DFT results

At the GGA-PBEsol level, the (110) surface of TiRu2Pt2Al3 (P4mm) (6.5 Å film) shows an electron work function of 4.71 eV. According to GGA-PBEsol, a (001)-oriented film of Au2NiZn2 (around 11 Å in thickness, indices relative to the ordered structure's axes, outermost Zn exchanged for Cu) has an electron work function of 4.91 eV. According to HSE, the (11-20) CoIr2Pt surface (R3m) (6.7 Å thick film) (remark: doubtful) has an electron work function of 4.65 eV. According to r2SCAN+SOC, the (110) InRhRuTi surface (F-43m) (8.8 Å thick film) has an electron work function of 4.39 eV. According to HSE, the (010) surface of NbW3Mo6 (P21/m) (4.4 Å film) has an electron work function of 4.51 eV. According to r²SCAN, the (110) HfSi4Ti surface (F222) (4.2 Å thick film) (remark: doubtful) has an electron work function of 3.64 eV. According to r²SCAN, the (010) AlC4TiV2 surface (C2/m) (7.4 Å thick film) has an electron work function of 4.61 eV. According to GGA-PBEsol, the (10-10) In3PtSn2Y3 surface (P-62m) (13.0 Å thick film) has an electron work function of 3.53 eV. According to HSE12, the (110) surface of Ti4MoCo3 (P4/mmm) (4.3 Å film) has an electron work function of 4.30 eV. At the r2SCAN+SOC level, the (100) Cl4Cs2I2Nb surface (I4/mmm) (7.7 Å thick film) shows an electron work function of 4.38 eV. At the HSE level, a (10-10)-oriented film of GaPt2Y (around 11 Å in thickness, indices relative to the ordered structure's axes, outermost Pt exchanged for Pd) shows an electron work function of 3.43 eV. According to optB86b-vdW, the (11-20) MgOSc2 surface (R3m) (9.6 Å thick film) has an electron work function of 3.31 eV.